Simulation summary

When Li2SnSTe2 (space group P3m1) is calculated with hybrid DFT (HSE06), the formation energy from the elements is -0.6 eV atom⁻¹.
When LaAg2InO4 (space group P-3m1) is calculated with DFT (PBEsol), the formation energy from the elements is -1.5 eV atom⁻¹.
We ran MACE-MPA-0 (machine-learned potential) on TiNbRu3Ag (space group Amm2) and found that its formation energy from the elements is -0.2 eV atom⁻¹.
We ran vdW-DF3-opt2 on HgBiP (space group P3m1) (remark: doubtful: it includes the strain energy of another functional's geometry) and found that its formation energy from the elements is 0.1 eV atom⁻¹.
We ran DFT (PBEsol) on HfTiMoAu (space group P4mm) and found that its formation energy from the elements is -0.4 eV atom⁻¹.
We ran DFT (r2SCAN) on K3F2Br (space group Immm) and found that its formation energy from the elements is -2.6 eV atom⁻¹.
When Zr3TiV4Ge4 (space group I4mm) is calculated with DFT-LDA (remark: doubtful: it includes the strain energy of another functional's geometry), the formation energy from the elements is -0.7 eV atom⁻¹.
We ran optB88-vdW on Li2Sn2Se3 (space group C2/m) and found that its formation energy from the elements is -0.8 eV atom⁻¹.
When LiMgTlF4 (space group I4mm) is calculated with mBEEF, the formation energy from the elements is -3.0 eV atom⁻¹.
We ran DFT-LDA on Ga2AlP2Sb (space group I-4m2) (remark: doubtful: it includes the strain energy of another functional's geometry) and found that its formation energy from the elements is -0.3 eV atom⁻¹.
When Na2TlBiI4Br2 (space group P1) is calculated with r2SCAN+D4 (remark: doubtful: it includes the strain energy of another functional's geometry), the formation energy from the elements is -1.2 eV atom⁻¹.
When ZrPdSn (space group F-43m) is calculated with DFT (r2SCAN), the formation energy from the elements is -0.9 eV atom⁻¹.
When Cs2KAlH6 (space group Fm-3m) is calculated with DFT (PBEsol), the formation energy from the elements is -0.3 eV atom⁻¹.
When PdNiSn2 (space group P4/mmm) is calculated with DFT (r2SCAN), the formation energy from the elements is -0.1 eV atom⁻¹.
We ran hybrid DFT (HSE06) on LaPdGe (space group P63/mmc) (remark: doubtful: it includes the strain energy of another functional's geometry) and found that its formation energy from the elements is -1.1 eV atom⁻¹.
When BaCa2S3 (space group Immm) is calculated with hybrid DFT (HSE06), the formation energy from the elements is -2.3 eV atom⁻¹.